DFT results

r2SCAN run on Mg2Zn3Al2(010) surface (space group C2/m), film thickness 10.2 Å finished: average DOS within approximately ±0.2 eV of the Fermi level = 0.419 states/eV per atom
PBEsol run on In5AlAs6 (space group P-1), neutral In monovacancy (V_{In}) (site 1 of 3), 36-site supercell, all Δμ = 0 relative to the elemental phases finished: defect formation enthalpy ΔHf = 0.88 eV
r2SCAN run on MnNi2(001) surface (space group I41/amd), film thickness 21.5 Å finished: magnetization M = 1.64 μ_B/atom
sX-LDA run on Cs2LiRhCl6 (space group P-3m1), S atom occupying a Cl lattice site (S_{Cl}), 1/18 substitution finished: calculated widest band gap in the vicinity of the Fermi level = 1.556 eV, calculated energy gap between occupied and unoccupied states = 1.556 eV, total magnetization of the cell = 1 μ_B, largest atomic spin magnetic moment = 0.553 μ_B
r2SCAN run on SrAgIn(10-10) surface (space group P-62m), film thickness 6.7 Å finished: average nearest-neighbour interatomic distance = 2.987 Å, distance between the top and bottom atomic planes of the slab = 5.454 Å, separation of the closest pair of atoms = 2.905 Å
r2SCAN+rVV10 run on lanthanum iron garnet (La3Fe5O12), Ba atom occupying a La lattice site (Ba_{La}), 1/12 substitution finished: total magnetization of the cell = 99 μ_B, largest atomic spin magnetic moment = 4.114 μ_B
PBEsol run on Sn3AsTe2 (space group C2/m) (remark: doubtful: it relaxed to a cell whose proportions differ from the given one's by over 8%) finished: average DOS within approximately ±0.2 eV of the Fermi level = 0.484 states/eV per atom
r2SCAN run on BeTl2GeTe4 (space group I-42m) finished: lattice parameter along the a axis = 8.560 Å, c = 6.669 Å